Crystal & Case & Functional & Remark & Infrared intensity (per cell, field normal to the surface) [km/mol] \\
\hline
α-cristobalite SiO2(101) with a single-silanol density of 4.9 nm⁻² & band of the O-H stretch of hydrogen-bonded OH bonded to Si (one mode per cell) at the reacting site before the step Hf-O-H* + Hf(NMe2)4 → Hf-O-Hf(NMe2)3* + HNMe2 (earlier: HfCl4 binds at O-H and loses Cl as HCl, then H2O replaces the grafted group's Cl with OH, releasing HCl (three times)), 1.6 nm² cell & PBEsol & not checked against measurements & 290 \\
m-HfO2(-111) surface without adsorbates & band of the Si-N stretch of N bonded to two C, Hf and Si (mixed with the symmetric Si-C stretch of CH3 bonded to Si; symmetric N-C stretch of CH3 bonded to N; one mode per cell) at the reacting site after the step SiMe2(NMe2)2 → SiMe2(NMe2)* + NMe2*, 1.3 nm² cell & r2SCAN+rVV10 & not checked against measurements; the product may have lower forms & 1.7 \\
amorphous InGaZnO4 with 6.9 OH/nm² & band of the W-O stretch of O bonded to Ga and W (mixed with the Ga-O stretch of O bonded to Ga and W; one mode per cell) at the reacting site after the step O-H* + WF6 → O-WF5* + HF, 1.2 nm² cell & r2SCAN+rVV10 & not checked against measurements; one small patch, and a learned potential made the glass; the product may have lower forms & 33 \\
clean Ge(100)-p(2×2) with buckled dimers & band of the symmetric C-H stretch of CH3 bonded to N (one mode per cell) at the reacting site after the step SiMe3(NMe2) → SiMe3* + NMe2*, 1.3 nm² cell & rev-vdW-DF2 & not checked against measurements; the product may have lower forms & 5.9 \\